{"compound": "amorphous InGaZnO4", "system": "O atom (bonded to 1 In, 1 Ga and 2 Zn at 1.92 to 2.18 Å), defect-free, quenched sample 8", "method": "r²SCAN", "remark": "such values missed their lab check; a learned potential made the glass", "C_Q (e²qQ/h) of ¹⁷O [MHz]": 3.22, "EFG tensor asymmetry": 0.29}